DFT results

* isolated neutral Ru–Rh diatomic system, lowest state found, impact parameter b = 0, vs. Ecm: scalar-relativistic CCSD(T) (remark: not checked against measurements; less sure, as one determinant describes the pair poorly) distance of closest approach (at 1 eV) 1.736 Å, distance of closest approach (at 3 eV) 1.663 Å